Calculated properties

| compound | space group | method | remark | result |
|---|---|---|---|---|
| Hf4P | Pm-3m | MACE-MPA-0 (machine-learned potential) | - | GH 55.97 GPa; VRH Young's modulus 148.2 GPa; C11 282.4 GPa; C12 69.69 GPa; C44 35.33 GPa; Poisson's ratio (Voigt–Reuss–Hill average) 0.324 |
| Cd2ScPd2 | C2/m | MACE-MPA-0 (machine-learned potential) | doubtful: the cell is unstable against strain in DFT | GH 18.19 GPa; VRH Young's modulus 50.89 GPa; Poisson's ratio (Voigt–Reuss–Hill average) 0.399; longitudinal wave velocity of the polycrystalline aggregate 3.528 km/s; transverse sound velocity vt of the polycrystalline aggregate 1.448 km/s; θD from elastic constants 184.6 K |
| Al7N2P4As | R3m | DFT (PBEsol) | - | GH 41.72 GPa; VRH Young's modulus 109.3 GPa; C11 145.3 GPa; C12 70.26 GPa; C13 56.63 GPa; C33 213.8 GPa |
| Sn3STe2 | Cm | DFT (PBEsol) | - | GH 27.07 GPa; VRH Young's modulus 67.03 GPa; Poisson's ratio (Voigt–Reuss–Hill average) 0.238; longitudinal wave velocity of the polycrystalline aggregate 3.545 km/s; transverse sound velocity vt of the polycrystalline aggregate 2.079 km/s; θD from elastic constants 224.8 K |
| CoIrSb2Te2 | P21 | SevenNet-0 (machine-learned potential) | - | GH 31.86 GPa; VRH Young's modulus 87.18 GPa; highest zone-center phonon frequency of the computed cell 166.2 1/cm; enthalpy of mixing ΔH_mix from the P213 end members IrSbTe and CoSbTe -4.045 meV/atom; Poisson's ratio (Voigt–Reuss–Hill average) 0.368; longitudinal wave velocity of the polycrystalline aggregate 4.011 km/s |
| ScAgAlSn | Pmmm | PET-OMat-S (machine-learned potential) | - | GH 38.16 GPa; VRH Young's modulus 97.97 GPa; Poisson's ratio (Voigt–Reuss–Hill average) 0.284; longitudinal wave velocity of the polycrystalline aggregate 4.490 km/s; transverse sound velocity vt of the polycrystalline aggregate 2.468 km/s; θD from elastic constants 302.9 K |
| AuCu2Zn | I-4m2 | MACE-MPA-0 (machine-learned potential) | - | GH 36.96 GPa; VRH Young's modulus 101.0 GPa; C11 151.3 GPa; C12 116.4 GPa; C13 111.6 GPa; C33 151.9 GPa |
| Ga2SnTe | I-42d | DFT (PBEsol) | - | GH 23.46 GPa; VRH Young's modulus 59.54 GPa; C11 63.94 GPa; C12 33.55 GPa; C13 31.49 GPa; C33 65.05 GPa |